According to r2SCAN, MoWSc2C3 (Cm) has an elastic stiffness constant C11 of 298 GPa, an elastic stiffness constant C12 of 81.7 GPa, an elastic stiffness constant C13 of 146 GPa, an elastic stiffness constant C22 of 345 GPa, an elastic stiffness constant C23 of 78.9 GPa and an elastic stiffness constant C33 of 423 GPa.
At the r2SCAN level, Ag5GdRa2S6 (C2/m) shows a largest spin magnetic moment in an atom-centered sphere of 6.96 μB.
According to r2SCAN, VAgGa (P4/nmm) has a number of electrons in occupied 3d states per V atom of 4.0, an occupied V 3d band centre relative to EF of -1.43 eV, a number of electrons in occupied 4d states per Ag atom of 9.8, an occupied Ag 4d band centre relative to EF of -5.13 eV, a number of electrons in occupied 4s states per Ga atom of 1.2 and an occupied Ga 4s band centre relative to EF of -7.05 eV.
At the r2SCAN level, Pt5ZrMg2 (I4/mmm) shows a closest Mg–Pt contact distance of 2.73 Å, a first-neighbor distance r(Pt–Pt) of 2.85 Å and a closest Zr–Pt contact distance of 2.85 Å.
At the r2SCAN level, TaRu3 (P-6m2) shows a N_5d(EF) of Ta in states/(eV·Ta atom) of 0.84 and a N_4d(EF) of Ru in states/(eV·Ru atom) of 0.89.
According to r2SCAN, Sn4InPd3La2 (P-4m2) has a volume of 23.6 Å^3/atom.
According to r2SCAN, Cu2SrGe2 (I4/mmm) has an unscreened Drude ħω_p of 5.83 eV, a lowest bare plasma energy over all polarisations of 5.34 eV, a lowest plasmon energy of 13.86 eV, a solar absorptance αs (opaque) of 44 %, a visible transmittance T_vis at a film thickness of 10 nm of 39 % and a width of the hyperbolic region of 0.00 eV.
At the r2SCAN level, InCuCe (P-62m) shows an average Bader volume of Ce of 22.8 Å³, an average Bader volume of Cu of 20.1 Å³ and an average Bader volume of In of 25.0 Å³.
According to r2SCAN+rVV10, AmAgCs2I6 (Fm-3m) has a magnetic polarization J of 0.16 T and a P(EF) of 100 %.
According to r2SCAN + SOC, C7H8O4 (P21/c) has a valence-band spin splitting of 0.00 meV, a valence-band linear Rashba/Dresselhaus spin-splitting coefficient of 0.00 eV Å, a conduction-electron spin splitting of 0.00 meV and a linear spin-splitting coefficient of the conduction band of 0.00 eV Å.
According to r2SCAN, Al2PdSc (Cmcm) has an elastic shear modulus of 59.6 GPa, an elastic modulus (E) of 152 GPa, a Poisson's ratio ν of 0.28, a calculated density of 4.94 g cm⁻³, a bulk modulus (K) of 113 GPa and a universal anisotropic index of 0.54.
According to r2SCAN, AgRh2NiSc4 (R-3m) has a closest Sc–Ni contact distance of 2.71 Å, a closest Sc–Rh contact distance of 2.72 Å and a closest Sc–Ag contact distance of 2.85 Å.
According to r2SCAN+U, Li5Mn3Cr2O10 (P-1) has an electron effective mass mn* (density of states) of 7.6 mₑ, an effective density of states in the conduction band at room temperature of 5.2e+20 cm⁻³, an energy separation to the next conduction band of the same spin of 0.33 eV, a hole effective mass mh* of 11 mₑ, a density of states effective mass of holes of 16 mₑ and a valence-band effective DOS at room temperature of 1.5e+21 cm⁻³.
According to r2SCAN, SrGe3 (I4/mmm) has a reflectivity (450 nm) of 54 %, a reflectivity (550 nm) of 62 %, a reflectivity (633 nm) of 66 % and a reflectivity (650 nm) of 66 %.
According to r2SCAN, Ir5Rh4Co2 (C2/m) has a largest spin magnetic moment in an atom-centered sphere of 2.06 μB.
According to r2SCAN shifted to the HSE06 gap + SOC, K3Bi2(AsO4)3 (C2/c) has a direct absorption edge (α = 1 μm⁻¹) of 4.34 eV, a computed absorption onset relative to the band gap of 0.06 eV, a direct absorption edge (α = 10 μm⁻¹) of 4.60 eV, a direct-transition absorption coefficient α(589 nm) of 0.00 per μm and a maximum theoretical PV efficiency for a 0.5-micrometer-thick absorber (direct absorption only) of 0.0 %.